With HSE06 with spin-orbit coupling, we obtain for AlGa3P4 (I-42m) a HSE06 VBM valley splitting of 0.000 meV and a HSE06 lowest direct band gap minus fundamental band gap, both including spin–orbit coupling of 0.02 eV.